monoclinic hafnium dioxide, F incorporated on the O sublattice next to Sc incorporated on the Hf sublattice, charge -1, spin 1/2, on the O site with 3 Hf at a mean 2.08 Å, about C1 symmetry, nucleus: Hf with 7 O at 2.04 to 2.26 Å, 5.67 Å from the atom with the most spin | PBEsol on HSE06 geometries | integrated spin magnetization in the atom's Voronoi volume: 0.015 electrons